With DFT (r2SCAN), we obtain for monoclinic Rh2PaGd (P21/m, No. 11) a zz component of the Gd electric-field-gradient tensor in its principal axis system of -2.86 ×10²¹ V/m², an asymmetry parameter η of the Gd EFG tensor of 0.98, a Gd quadrupolar coupling magnitude of 87.9 MHz and a Gd NQR frequency ν_NQR (highest line) of 50.5 MHz.